formula & system & functional & remark & formation energy from the neutral site as built, charge -1 [eV] \\
\hline
a regular Ge-Ge bond near the interface of nitrided GeO2 on Ge(001) & 0.1 Å into the amorphous GeO2 from interface 2, at a site bonded to 3 Ge + 1 O, Fermi level at the VBM of Ge & HISS & one site in one model; not converged with the cell's size; not checked against measurements & 2.58 \\